Calculations on ordered CaAu2Sn0.5Ge1.5 [P-4m2] with DFT (r2SCAN) yield an imaginary part of the dielectric constant due to interband transitions at 0.5 eV of 79, an imaginary part of the dielectric constant due to interband transitions at 0.75 eV of 37, an imaginary part of the dielectric constant due to interband transitions at 1 eV of 26, an imaginary part of the dielectric constant due to interband transitions at 1.25 eV of 19, an imaginary part of the dielectric constant due to interband transitions at 1.5 eV of 13 and an imaginary part of the dielectric constant due to interband transitions at 2 eV of 9.3. With DFT (r2SCAN), we obtain for BaHfOS2 [P4/mmm] a band gap pressure coefficient of -18.4 meV/GPa, a theoretical band-gap deformation potential dE_g/d ln V of 1.80 eV, a theoretical logarithmic volume derivative of the minimum direct bandgap of 2.51 eV and an incompressibility K of 97.7 GPa.